{"formula": "Pb2SnTiO6 (lead tin titanium oxide)", "sg": "P2_1/c", "xc": "DFT (LDA)", "harmonic average of the effective mass of holes over crystal directions [m_0]": 0.692}
{"formula": "Ti-Ta-Nb-Co compound TiTaNb2Co8", "sg": "R3m", "case": "under biaxial strain of -3% in the (0001) plane", "xc": "DFT-r2SCAN", "density of states N(E) averaged over approximately EF ± 0.4 eV [states/eV per atom]": 1.307, "strain energy [meV atom⁻¹]": 37.50, "average of the two in-plane principal stresses (tension taken as positive) [GPa]": -16.68}
{"formula": "PtNiTe2", "sg": "R3m", "case": "+0.75% biaxial strain in the (0001) plane", "xc": "PBE+D3(BJ)", "length of lattice vector a [Å]": 3.910, "cell parameter along the c axis [Å]": 18.76, "mass density [g/cm3]": 10.21, "average nearest-neighbor distance ⟨dNN⟩ [Å]": 2.547, "shortest Pt–X distance (X in the first shell) [Å]": 2.596, "largest Pt–ligand distance in the first coordination shell [Å]": 2.617}
{"formula": "ordered W0.5Mo0.5S2", "sg": "P-6m2", "case": "under biaxial strain of -1.2% in the (0001) plane", "xc": "LDA (VWN)", "me* [m_0]": 0.49}
{"formula": "LaLuO3 (lanthanum lutetium oxide)", "sg": "P6_3/mmc", "xc": "DFT-PBEsol", "me* [m_0]": 0.43}
{"formula": "Sc8AlInN10 (scandium aluminum indium nitride)", "sg": "R-3m", "case": "P = 9 GPa", "xc": "DFT-HSE06", "computed minimum direct band gap [eV]": 2.295}
{"formula": "InGaP2", "sg": "Cm", "case": "+0.5% biaxial strain in the (001) plane", "xc": "PET-OMat-S (machine-learned potential)", "cell volume per atom [Å³/atom]": 23.7}
{"formula": "FeZn3O4", "sg": "Pmn21", "xc": "DFT-r2SCAN", "net magnetic moment μ [μB/atom]": 0.51}
{"formula": "La3Ir4Fe4B6", "sg": "Fmm2", "xc": "SevenNet-0 (machine-learned potential)", "VRH shear modulus G [GPa]": 54.35, "Young's modulus E in the Hill approximation [GPa]": 148.1, "Poisson's ratio νH in the Hill approximation": 0.362, "longitudinal acoustic velocity (polycrystalline average) [km/s]": 4.845, "transverse elastic wave velocity in the polycrystal [km/s]": 2.252, "ΘD (elastic) [K]": 317.6}
{"formula": "2H-AgGaO2", "sg": "P6_3/mmc", "case": "under biaxial strain of -1.2% in the (0001) plane", "xc": "DFT-PBE", "lowest optical phonon frequency at Γ (imaginary shown as negative) [1/cm]": 40.33}
{"formula": "HfZr2N3 (hafnium zirconium nitride)", "sg": "P-3m1", "xc": "PET-OMAD-S (machine-learned potential)", "remark": "without LO-TO splitting", "highest Γ-point phonon frequency [1/cm]": 551}
{"formula": "Sr2HfNbO6", "sg": "P4/mmm", "xc": "DFT-PBEsol", "density of states N(E) averaged over approximately EF ± 0.2 eV [states/eV per atom]": 0.225}